[DFT-HSE06] Hf5Se4 (I4/m, tetragonal): V/N = 21.2 Å³/atom
[AM05] AlGaB4 (Immm, orthorhombic): average DOS within approximately ±0.2 eV of the Fermi level = 0.133 states/eV per atom